Computed values

- Sr3PbPoTe3 (Pm-3m): HSE06 with spin-orbit coupling ΔEg (smallest vertical gap minus band gap, HSE06 with SOC) 0.42 eV, decrease in the HSE06 bandgap on including SOC 1.59 eV
- LiTl2CuSiTe4 (P1): HSE06 with spin-orbit coupling ΔEg (smallest vertical gap minus band gap, HSE06 with SOC) 0.03 eV, decrease in the HSE06 bandgap on including SOC 0.27 eV
- LiInS2 (Pnnm): HSE06 with spin-orbit coupling ΔEg (smallest vertical gap minus band gap, HSE06 with SOC) 0.05 eV, decrease in the HSE06 bandgap on including SOC 0.00 eV
- Li2CdGeSe4 (Pmn2_1): HSE06 with spin-orbit coupling ΔEg (smallest vertical gap minus band gap, HSE06 with SOC) 0.00 eV, decrease in the HSE06 bandgap on including SOC 0.11 eV
- Li2HgSiTe4 (I-4): HSE06 with spin-orbit coupling ΔEg (smallest vertical gap minus band gap, HSE06 with SOC) 0.13 eV, decrease in the HSE06 bandgap on including SOC 0.31 eV
- Bi2O3 (Ama2): HSE06 with spin-orbit coupling ΔEg (smallest vertical gap minus band gap, HSE06 with SOC) 0.03 eV, decrease in the HSE06 bandgap on including SOC 0.16 eV
- Ba2ZnSb2 (Ibam): HSE06 with spin-orbit coupling ΔEg (smallest vertical gap minus band gap, HSE06 with SOC) 0.22 eV, decrease in the HSE06 bandgap on including SOC 0.23 eV
- Fr4Sr3CaBi4 (P-42m): HSE06 with spin-orbit coupling ΔEg (smallest vertical gap minus band gap, HSE06 with SOC) 0.00 eV, decrease in the HSE06 bandgap on including SOC 0.40 eV
- NaLiCdSiSe4 (Pc): HSE06 with spin-orbit coupling ΔEg (smallest vertical gap minus band gap, HSE06 with SOC) 0.07 eV, decrease in the HSE06 bandgap on including SOC 0.03 eV
- PdSiS3 (Pbam): HSE06 with spin-orbit coupling ΔEg (smallest vertical gap minus band gap, HSE06 with SOC) 0.22 eV, decrease in the HSE06 bandgap on including SOC 0.00 eV
- NaSnAs (P6_3mc): HSE06 with spin-orbit coupling ΔEg (smallest vertical gap minus band gap, HSE06 with SOC) 0.29 eV, decrease in the HSE06 bandgap on including SOC 0.06 eV
- LaIrS3 (Pnma): HSE06 with spin-orbit coupling ΔEg (smallest vertical gap minus band gap, HSE06 with SOC) 0.11 eV, decrease in the HSE06 bandgap on including SOC 0.00 eV